Calculated properties

r2SCAN with HSE06 band edges predicts that Sb on Ge's site in BaGe4O9 (P321) (site 1a at 0 0 0, in the growth that favours it most) has a formation energy with Fermi level at valence band top (charge +1) of -3.13 eV and a formation energy with Fermi level at valence band top (charge -1) of 5.69 eV.
r2SCAN with HSE06 band edges gives W-site Mo in orthorhombic W₂O₃(PO₄)₂ (Pnma) (4c site at fractional coordinates (0.2, 0.25, 0.6), growth optimized for forming this defect) a formation energy with Fermi level at valence band top (charge -1) of 3.19 eV.
r2SCAN with HSE06 band edges predicts that a Cu interstitial defect in polar orthorhombic ZrO₂ (growth conditions giving the lowest defect formation energy) (remark: further charges may be stable) has a formation energy with Fermi level at valence band top (charge +1) of 0.28 eV.
r2SCAN with HSE06 band edges gives Nd-site Mn in tetragonal NdBi₂O₄Br (P4/mmm) (growth conditions giving the lowest defect formation energy) (remark: further charges may be stable) a formation energy with Fermi level at valence band top (charge +3) of -0.75 eV, a formation energy with Fermi level at valence band top (charge +2) of -0.04 eV, a formation energy with Fermi level at valence band top (charge +1) of 0.64 eV and a formation energy with Fermi level at valence band top (charge 0) of 1.23 eV.
r2SCAN with HSE06 band edges gives Cu on Mg's site in MgO (Fm-3m) (in the growth that favours it most) a formation energy with Fermi level at valence band top (charge +3) of -1.10 eV, a formation energy with Fermi level at valence band top (charge +2) of -1.48 eV, a formation energy with Fermi level at valence band top (charge +1) of -1.39 eV and a formation energy with Fermi level at valence band top (charge 0) of 0.59 eV.
r2SCAN with HSE06 band edges predicts that Cd-site Y in monteponite (CdO) (growth conditions giving the lowest defect formation energy) (remark: further charges may be stable; Its formation energy is below zero at every Fermi level, so either the crystal takes up this defect in bulk, or a competing phase that would limit it isn't listed) has a formation energy with Fermi level at valence band top (charge 0) of -1.00 eV.
r2SCAN with HSE06 band edges gives Mg-site Co in tetragonal Ag₂MgGeO₄ (I4̄) (host decomposition products as atomic reservoirs) (remark: further charges may be stable) a formation energy with Fermi level at valence band top (charge +2) of 0.13 eV and a formation energy with Fermi level at valence band top (charge +1) of -0.29 eV.
r2SCAN with HSE06 band edges gives Y on Ba's site in Ba3Te2O9 (P63/mmc) (site 4f at 1/3 2/3 0.56, in the growth that favours it most) a formation energy with Fermi level at valence band top (charge +1) of -0.26 eV and a formation energy with Fermi level at valence band top (charge -1) of 6.52 eV.
r2SCAN with HSE06 band edges predicts that Ba-site Hf in tetragonal perovskite BaTiO₃ (growth conditions giving the lowest defect formation energy) (remark: further charges may be stable; By its imaginary polar vibration the perfect crystal would distort at 0 K, and these numbers are for the undistorted form) has a formation energy with Fermi level at valence band top (charge +1) of -1.30 eV and a formation energy with Fermi level at valence band top (charge 0) of 2.01 eV.
r2SCAN+rVV10 with HSE06 band edges predicts that Ba-site La in hexagonal antiperovskite Ba₃SbN (growth conditions giving the lowest defect formation energy) (remark: further charges may be stable) has a formation energy with Fermi level at valence band top (charge +1) of -0.80 eV and a formation energy with Fermi level at valence band top (charge 0) of 0.62 eV.
r2SCAN with HSE06 band edges predicts that Ge-site Al in BGO (Bi₄Ge₃O₁₂) (growth conditions giving the lowest defect formation energy) (remark: further charges may be stable) has a formation energy with Fermi level at valence band top (charge 0) of 1.74 eV and a formation energy with Fermi level at valence band top (charge -1) of 2.50 eV.
r2SCAN with HSE06 band edges gives a Sc-on-Y antisite defect in monoclinic YSc₅N₆ (C2/m) (growth conditions giving the lowest defect formation energy) (remark: Its formation energy is below zero at every Fermi level, so either the crystal takes up this defect in bulk, or a competing phase that would limit it isn't listed) a formation energy with Fermi level at valence band top (charge 0) of -0.34 eV.
r2SCAN with HSE06 band edges predicts that a Ru interstitial defect in orthorhombic HfO₂ (Pca2₁) (growth conditions giving the lowest defect formation energy) (remark: further charges may be stable) has a formation energy with Fermi level at valence band top (charge +2) of -0.78 eV.
r2SCAN with HSE06 band edges gives Ge-site Al in rhombohedral Y₄Ti₃GeO₁₄ (R3̄m) (growth conditions giving the lowest defect formation energy) a formation energy with Fermi level at valence band top (charge -1) of 2.55 eV.
r2SCAN with HSE06 band edges predicts that Ta-site Hf in anosovite-type Ta₃N₅ (4c site at fractional coordinates (0, 0.2, 0.25), chemical potentials from the compound's predicted decomposition products) has a formation energy with Fermi level at valence band top (charge +3) of -0.87 eV, a formation energy with Fermi level at valence band top (charge +2) of 0.14 eV, a formation energy with Fermi level at valence band top (charge +1) of 1.42 eV and a formation energy with Fermi level at valence band top (charge -1) of 1.84 eV.
r2SCAN+rVV10 with HSE06 band edges gives In on Se's site in SrIn2Se4 (Fddd) (site 32h at 0.02 0.25 0.59, in the growth that favours it most) a formation energy with Fermi level at valence band top (charge +1) of 0.39 eV.